DFT results

Calculations on In4Al2AsSb5 (P3m1) (+1% biaxial strain in the (0001) plane) with r2SCAN yield a strain energy of 2.032 meV atom⁻¹ and a mean in-plane stress (negative in compression) of 0.997 GPa.
Calculations on Ag5Sn (P-62m) (+2% biaxial strain in the (0001) plane) with r²SCAN+D3(BJ) (remark: doubtful) yield a strain energy of 7.524 meV atom⁻¹.